Simulation summary

Al2 Cr1 Ti3 [Cmmm, no. 65]; r2SCAN meta-GGA; σ_abs/V for a small spherical nanoparticle in water at λ = 400–700 nm 10 μm²/μm³; σ_abs/V for a small spherical nanoparticle in water at λ = 700–1350 nm 3.0 μm²/μm³
Hf5 N1 Si3 [P63/mcm, no. 193]; r2SCAN meta-GGA; σ_abs/V for a small spherical nanoparticle in water at λ = 400–700 nm 11 μm²/μm³; σ_abs/V for a small spherical nanoparticle in water at λ = 700–1350 nm 5.6 μm²/μm³
Cr1 Ga2 Ta6 [P-62m, no. 189]; r2SCAN meta-GGA; σ_abs/V for a small spherical nanoparticle in water at λ = 400–700 nm 12 μm²/μm³; σ_abs/V for a small spherical nanoparticle in water at λ = 700–1350 nm 4.2 μm²/μm³
Ti2Ni2SnSb [R3m]; r2SCAN meta-GGA; σ_abs/V for a small spherical nanoparticle in water at λ = 400–700 nm 9.4 μm²/μm³; σ_abs/V for a small spherical nanoparticle in water at λ = 700–1350 nm 1.6 μm²/μm³
Ag1 O8 Sc1 Te2 [Cmmm, no. 65]; r2SCAN meta-GGA; σ_abs/V for a small spherical nanoparticle in water at λ = 400–700 nm 5.8 μm²/μm³; σ_abs/V for a small spherical nanoparticle in water at λ = 700–1350 nm 4.8 μm²/μm³
As5 Sn6 [C2/m, no. 12]; r²SCAN+rVV10; σ_abs/V for a small spherical nanoparticle in water at λ = 400–700 nm 8.8 μm²/μm³; σ_abs/V for a small spherical nanoparticle in water at λ = 700–1350 nm 3.0 μm²/μm³
Au5 Cu6 In1 [Cmmm, no. 65]; r2SCAN meta-GGA; σ_abs/V for a small spherical nanoparticle in water at λ = 400–700 nm 29 μm²/μm³; σ_abs/V for a small spherical nanoparticle in water at λ = 700–1350 nm 0.97 μm²/μm³
Ca8 Mg1 [I4/mmm, no. 139]; r2SCAN meta-GGA; σ_abs/V for a small spherical nanoparticle in water at λ = 400–700 nm 77 μm²/μm³; σ_abs/V for a small spherical nanoparticle in water at λ = 700–1350 nm 5.1 μm²/μm³
SrPd3Zn2 [P6/mmm]; r2SCAN meta-GGA; σ_abs/V for a small spherical nanoparticle in water at λ = 400–700 nm 21 μm²/μm³; σ_abs/V for a small spherical nanoparticle in water at λ = 700–1350 nm 4.0 μm²/μm³
Nb2 Rh1 Ti3 [Cmmm, no. 65]; r2SCAN meta-GGA; σ_abs/V for a small spherical nanoparticle in water at λ = 400–700 nm 12 μm²/μm³; σ_abs/V for a small spherical nanoparticle in water at λ = 700–1350 nm 3.9 μm²/μm³
Cu1 Mn2 O6 [P-31m, no. 162]; r²SCAN+U+rVV10; σ_abs/V for a small spherical nanoparticle in water at λ = 400–700 nm 12 μm²/μm³; σ_abs/V for a small spherical nanoparticle in water at λ = 700–1350 nm 11 μm²/μm³
P1 Y2 [R-3m, no. 166]; r²SCAN+rVV10; σ_abs/V for a small spherical nanoparticle in water at λ = 400–700 nm 21 μm²/μm³; σ_abs/V for a small spherical nanoparticle in water at λ = 700–1350 nm 9.7 μm²/μm³
Ru4 Ta1 Ti5 [P4/mmm, no. 123]; r2SCAN meta-GGA; σ_abs/V for a small spherical nanoparticle in water at λ = 400–700 nm 7.7 μm²/μm³; σ_abs/V for a small spherical nanoparticle in water at λ = 700–1350 nm 4.0 μm²/μm³
Rh1 Sn1 Yb1 [P-62m, no. 189]; r2SCAN meta-GGA; σ_abs/V for a small spherical nanoparticle in water at λ = 400–700 nm 20 μm²/μm³; σ_abs/V for a small spherical nanoparticle in water at λ = 700–1350 nm 5.1 μm²/μm³
Y2PdZn7 [P-4m2]; r2SCAN meta-GGA; σ_abs/V for a small spherical nanoparticle in water at λ = 400–700 nm 30 μm²/μm³; σ_abs/V for a small spherical nanoparticle in water at λ = 700–1350 nm 2.9 μm²/μm³
Zn1 Zr8 [I4/mmm, no. 139]; r2SCAN meta-GGA; σ_abs/V for a small spherical nanoparticle in water at λ = 400–700 nm 15 μm²/μm³; σ_abs/V for a small spherical nanoparticle in water at λ = 700–1350 nm 4.1 μm²/μm³
Au1 Ni1 Pt1 [I4mm, no. 107]; r2SCAN meta-GGA; σ_abs/V for a small spherical nanoparticle in water at λ = 400–700 nm 15 μm²/μm³; σ_abs/V for a small spherical nanoparticle in water at λ = 700–1350 nm 3.1 μm²/μm³
Au1 Ir1 Mg2 [P4/mmm, no. 123]; r2SCAN meta-GGA; σ_abs/V for a small spherical nanoparticle in water at λ = 400–700 nm 18 μm²/μm³; σ_abs/V for a small spherical nanoparticle in water at λ = 700–1350 nm 3.1 μm²/μm³
Au3 Ga1 La2 Zn4 [P-4m2, no. 115]; r2SCAN meta-GGA; σ_abs/V for a small spherical nanoparticle in water at λ = 400–700 nm 23 μm²/μm³; σ_abs/V for a small spherical nanoparticle in water at λ = 700–1350 nm 4.5 μm²/μm³
Mo2 S3 [P21/m, no. 11]; r2SCAN meta-GGA; σ_abs/V for a small spherical nanoparticle in water at λ = 400–700 nm 9.7 μm²/μm³; σ_abs/V for a small spherical nanoparticle in water at λ = 700–1350 nm 5.6 μm²/μm³
MnRuZn2 [I4/mmm]; r2SCAN meta-GGA; σ_abs/V for a small spherical nanoparticle in water at λ = 400–700 nm 13 μm²/μm³; σ_abs/V for a small spherical nanoparticle in water at λ = 700–1350 nm 6.5 μm²/μm³
V3Ru4Si [R-3m]; r2SCAN meta-GGA; σ_abs/V for a small spherical nanoparticle in water at λ = 400–700 nm 6.8 μm²/μm³; σ_abs/V for a small spherical nanoparticle in water at λ = 700–1350 nm 2.4 μm²/μm³
Ag1 Ni1 Pd4 [P4/mmm, no. 123]; r2SCAN meta-GGA; σ_abs/V for a small spherical nanoparticle in water at λ = 400–700 nm 18 μm²/μm³; σ_abs/V for a small spherical nanoparticle in water at λ = 700–1350 nm 3.5 μm²/μm³
Ag5 P1 Se4 Te2 [Amm2, no. 38]; r²SCAN+rVV10; σ_abs/V for a small spherical nanoparticle in water at λ = 400–700 nm 11 μm²/μm³; σ_abs/V for a small spherical nanoparticle in water at λ = 700–1350 nm 3.4 μm²/μm³
PdPt4Au4 [I4/mmm]; r2SCAN meta-GGA; σ_abs/V for a small spherical nanoparticle in water at λ = 400–700 nm 18 μm²/μm³; σ_abs/V for a small spherical nanoparticle in water at λ = 700–1350 nm 3.4 μm²/μm³
Au1 In1 La6 [I4/mmm, no. 139]; r2SCAN meta-GGA; σ_abs/V for a small spherical nanoparticle in water at λ = 400–700 nm 17 μm²/μm³; σ_abs/V for a small spherical nanoparticle in water at λ = 700–1350 nm 3.3 μm²/μm³
Sr2Pt3Zn [P63/mmc]; r2SCAN meta-GGA; σ_abs/V for a small spherical nanoparticle in water at λ = 400–700 nm 16 μm²/μm³; σ_abs/V for a small spherical nanoparticle in water at λ = 700–1350 nm 8.1 μm²/μm³
As1 Mg2 Rh5 Si2 [P4/mbm, no. 127]; r2SCAN meta-GGA; σ_abs/V for a small spherical nanoparticle in water at λ = 400–700 nm 16 μm²/μm³; σ_abs/V for a small spherical nanoparticle in water at λ = 700–1350 nm 4.8 μm²/μm³
Ca1 Cd2 Pb2 Sr1 [P3m1, no. 156]; r2SCAN meta-GGA; σ_abs/V for a small spherical nanoparticle in water at λ = 400–700 nm 11 μm²/μm³; σ_abs/V for a small spherical nanoparticle in water at λ = 700–1350 nm 2.1 μm²/μm³
Au4 Ga3 Si1 Sr2 [P-4m2, no. 115]; r2SCAN meta-GGA; σ_abs/V for a small spherical nanoparticle in water at λ = 400–700 nm 24 μm²/μm³; σ_abs/V for a small spherical nanoparticle in water at λ = 700–1350 nm 4.3 μm²/μm³
Sr3MgPt8 [R3m]; r2SCAN meta-GGA; σ_abs/V for a small spherical nanoparticle in water at λ = 400–700 nm 19 μm²/μm³; σ_abs/V for a small spherical nanoparticle in water at λ = 700–1350 nm 5.0 μm²/μm³
Nb3PdAg [I4mm]; r2SCAN meta-GGA; σ_abs/V for a small spherical nanoparticle in water at λ = 400–700 nm 10 μm²/μm³; σ_abs/V for a small spherical nanoparticle in water at λ = 700–1350 nm 3.8 μm²/μm³